Computed values

tetragonal CoLiO2 (space group No. 123), fluorine-on-oxygen substitution (F_O) (next to 2 Co and 4 Li), doped with 12.5% fluorine; LDA; average DOS within approximately ±0.4 eV of the Fermi level 0.687 states/eV per atom; spin polarization ratio near the Fermi energy -68.68 %; total magnetization of the cell 6.834 μ_B; highest spin magnetic moment among all atomic sites 2.159 μ_B
corundum-type In$_2$O$_3$(0001) surface (space group #167), 4.8 Å film; PBEsol; γ$_{surf}$ 1.25 J m⁻²
ZnPTe$_3$ (space group #12); PET-OMat-S+D3(BJ) (machine-learned potential); cell volume per atom 27.6 A^3/atom
W-Co compound WCo$_2$ (space group #227); rVV10; average DOS within approximately ±0.4 eV of the Fermi level 1.562 states/eV per atom
spinel CdCr$_2$S$_4$, Co$_{Cr}$, 25% Co; HSE06; total magnetization of the cell 9 μ_B; highest spin magnetic moment among all atomic sites 3.077 μ_B
Fe3CoB2 (space group Fmm2), (110) surface, 8.8 Å film; r2SCAN (remark: doubtful: it includes the strain energy of another functional's geometry); γ$_{surf}$ 2.61 J m⁻²
In$_2$PSb (space group #166); PBEsol; calculated energy band gap 0.00 eV
CdO (space group Fm-3m); LDA; average DOS within approximately ±0.2 eV of the Fermi level 0.041 states/eV per atom
α-Sn (space group Fd-3m); optB88-vdW; average DOS within approximately ±0.2 eV of the Fermi level 0.093 states/eV per atom
Au-Cu-Sn-Bi compound AuCuSnBi (space group #156), (11$\bar{2}$0) slab, 4.4 Å film; r2SCAN; calculated energy band gap 0.00 eV
murashkoite (FeP), Te$_{P}$, under +4.5% of biaxial strain in the (001) plane, 1 in 16; PBEsol; average DOS within approximately ±0.4 eV of the Fermi level 0.577 states/eV per atom; spin polarization ratio near the Fermi energy -4.56 %; total magnetization of the cell 0.709 μ_B; highest spin magnetic moment among all atomic sites 0.753 μ_B
hafnium zirconium nitride HfZr$_2$N$_3$ (space group #164), (10$\bar{1}$0) slab, 11.1 Å film; PBEsol; average DOS within approximately ±0.2 eV of the Fermi level 0.371 states/eV per atom
Al$_2$AsSb (space group #3), Sn$_{Al}$ (site 2 of 2), 1 in 12; PBEsol; energy of substitution 1.16 eV
CuAl2-type CrSb$_2$(101) surface, 8.5 Å film; MACE-MPA-0 (machine-learned potential); γ$_{surf}$ 0.46 J m⁻²
HfWN$_2$O$_2$(010) surface (space group #7), 15.1 Å film; PET-OMat-S (machine-learned potential); γ$_{surf}$ 0.83 J m⁻²
4H-SiC(10$\bar{1}$0) surface (space group #186), 8.0 Å film, hydrogen-capped; HSE06; calculated lowest direct band-gap energy E$_{dir}$ 3.775 eV; vs expt.: bulk SiC (cubic, F-43m): smallest direct gap 6.0 eV (300 K)
CoNiSi4 (space group P4/mmm), Ag substituting for Ni, 1 in 4; PBE; average DOS within approximately ±0.4 eV of the Fermi level 0.210 states/eV per atom
Ge$_2$NbTiO$_8$ (space group #21); PBEsol; cell volume per atom 11.5 A^3/atom
gallium aluminum antimonide GaAlSb$_2$ (space group #156), (11$\bar{2}$0) slab, 11.0 Å film; PBE0@PBE; calculated lowest direct band-gap energy E$_{dir}$ 2.157 eV
ReWMo$_2$P$_4$I$_4$ (space group #6); rev-vdW-DF2; average DOS within approximately ±0.4 eV of the Fermi level 0.567 states/eV per atom
Ta-W compound TaW (space group #65); PBEsol; cell volume per atom 16.5 A^3/atom
Ca$_2$Mg$_4$AsN$_3$ (space group #8), Li$_{i}^{0}$, 50-atom cell, from the pure elements; PBE; formation enthalpy 0.62 eV
rutile VO$_2$(001) surface, 5.6 Å film; r2SCAN; total magnetic moment per atom 0.33 μB per atom
calcium zinc fluoride CaZnF$_4$ (space group #15), v$_{Zn}^{0}$, 24-atom cell; r2SCAN; total magnetization of the cell 2 μ_B; highest spin magnetic moment among all atomic sites 0.195 μ_B
CaPbZrHfO6 (space group R3m); MACE-MPA-0 (machine-learned potential) (remark: doubtful: the cell and its end members may not have kept one structure); Pb$_2$ZrHfO$_6$–Ca$_2$ZrHfO$_6$ mixing energy (R3m endmembers as reference) 4.767 meV per atom
Ti-Co-Ni-Al compound TiCoNi$_2$Al$_2$ (space group #38), (010) slab, 8.1 Å film; LDA (remark: doubtful: it includes the strain energy of another functional's geometry); γ$_{surf}$ 2.11 J m⁻²
gallium aluminum oxide GaAlO$_3$ (space group #148), (11$\bar{2}$0) slab, 4.9 Å film; revPBE+D3(BJ); ionization potential (IP) 6.63 eV
fluorite-type SrF$_2$, Ag$_{Sr}$, 1 in 8; vdW-DF-C09; total magnetization of the cell 1 μ_B; highest spin magnetic moment among all atomic sites 0.555 μ_B
Li6GeMoO8 (space group P2), neutral Li vacancy (site 5 of 6), 32-atom cell; PBE; mean outward relaxation of the nearest neighbours around the defect 0.045 angstrom; displacement d$_{max}$ of the most displaced host atom 0.325 angstrom
ruthenium palladium silicide RuPdSi$_4$ (space group #166), Ga$_{Si}$ (10-fold site), 1 in 16; PBE; average DOS within approximately ±0.4 eV of the Fermi level 0.393 states/eV per atom
Cs$_4$F$_2$ICl (space group #83); SevenNet-l3i5 (machine-learned potential); G$_{Hill}$ 5.45 GPa; Young's modulus (Voigt–Reuss–Hill average) 14.39 GPa; maximum zone-centre vibrational frequency of the computational cell 197.4 cm^-1; Poisson's ratio ν$_H$ in the Hill approximation 0.320; longitudinal sound velocity v$_l$ (polycrystalline) 2.290 km/s; polycrystalline shear wave velocity 1.179 km/s
BiSbSe$_2$Te (space group #160); SevenNet-0+D3(BJ) (machine-learned potential); lowest zone-centre optic mode frequency (negative when imaginary) 38.84 cm^-1